DFT results

| formula | case | method | remark | result |
|---|---|---|---|---|
| bare Co(0001) slab | surface Co atom (bonded to 9 Co, and to F of the adsorbate; 0.1 Å above the adsorbate-free surface's top heavy atom; one of 5 alike) beside the adsorbed product of the step MoF6 → MoF5* + F*, surface coverage 1.19 nm⁻² | r²SCAN on r²SCAN+rVV10 geometries | the product may have lower forms | Bader atomic charge q(Co) in the electronic ground state 0.14 e; Bader charge of Co with the core hole (hole charge included) 0.03 e; on-site spin magnetic moment μ_s of Co (ground state, no core hole) 1.83 Bohr magnetons; μ_spin(Co) with the core hole 0.53 Bohr magnetons; range of initial-state Co 2p3/2 core-level shifts among like atoms (max − min) 0.07 eV |
| single Co adatom on a free-standing h-BN monolayer containing a single N vacancy | landing site for approach from below | r²SCAN+rVV10 | - | atoms-in-molecules (AIM) charge on Co -0.38 e; Co magnetic moment (Hirshfeld) 0.00 Bohr magnetons; total magnetization 0 Bohr magnetons; nearest-neighbor Co–B distance 1.84 Å |
| uncovered (111) face of CoSi₂ with a terminal silicon–cobalt–silicon trilayer | surface Co atom (bonded to 7 Si, and to Cl of the adsorbate; 0.5 Å below the adsorbate-free surface's top heavy atom; one of 2 alike) beside reacted Cl2 (split into 2 × Cl (on Co and Si)), surface coverage 0.91 nm⁻² | r²SCAN on r²SCAN+rVV10 geometries | other products may be lower | Bader atomic charge q(Co) in the electronic ground state -0.78 e; Bader charge of Co with the core hole (hole charge included) -0.54 e |